{"formula": "Ta4V2C3", "sg": "P3m1", "case": "Nb dopant on a Ta site (Nb_Ta) (site 3 of 4), 1 in 16", "xc": "r2SCAN", "electronic DOS in a window of about ±0.4 eV centered on the Fermi energy [states/eV per atom]": 0.368}
{"formula": "CsScGeBr6", "sg": "P312", "case": "(11-20) surface, 3.5 Å film", "xc": "PBEsol", "calculated min. direct gap [eV]": 2.803}
{"formula": "Hf6AlAs2", "sg": "P-62m", "xc": "HSE06", "electronic DOS in a window of about ±0.2 eV centered on the Fermi energy [states/eV per atom]": 0.212}
{"formula": "HfZr3CN3", "sg": "P4mm", "xc": "PET-OMat-S (machine-learned potential)", "cell volume per atom [Å^3/atom]": 12.3}
{"formula": "θ-Al2Cu", "case": "Li dopant on an Al site (LiAl), 6.25% Li", "xc": "r2SCAN", "electronic DOS in a window of about ±0.4 eV centered on the Fermi energy [states/eV per atom]": 0.321}
{"formula": "Al2AsSb", "sg": "P3m1", "case": "neutral Sb vacancy (VSb) (site 1 of 2), 32-atom cell, from the pure elements", "xc": "HSE06", "remark": "doubtful: it includes the strain energy of another functional's geometry", "formation energy [eV]": 3.71}
{"formula": "(100)-oriented SrIr2In2 surface", "sg": "I4/mmm", "case": "4.5 Å film", "xc": "PBEsol", "γ_surf [J m-2]": 1.08}
{"formula": "(100)-oriented KGeNO surface", "sg": "Pca21", "case": "5.7 Å film", "xc": "r2SCAN", "E_vac − E_CBM [eV]": 1.70}